According to r²SCAN+rVV10, cubic perovskite PbRbBr3 has an atomic volume of 40 Å^3/atom.

According to r²SCAN+rVV10, ThICl3 (I212121) has an atomic volume of 32 Å^3/atom.

At the r2SCAN level, Tl2SiF6 (Fm-3m) shows an atomic volume of 17 Å^3/atom.

According to r2SCAN, Mg2Ti2C (R-3m) (no spin) has a calculated E_gap of 0.0 eV.

At the r2SCAN level, Cd2La4Na2O9 (R-3m) shows an atomic volume of 16 Å^3/atom.

According to r2SCAN, PdMn2LaO6 (Immm) has a calculated density of 6.87 g cm⁻³, a decomposition energy (negative if stable) of 67 meV per atom, an atomisation energy per atom of 5.35 eV/atom and a density of states at the Fermi energy of 0.11 per eV per atom.

At the r2SCAN level, BP3N6 (P21) shows a shear modulus of 142 GPa and a Young's modulus E of 345 GPa.

According to r2SCAN, AgK3O2 (P42/mcm) has a ΔHf of -1.0 eV/atom.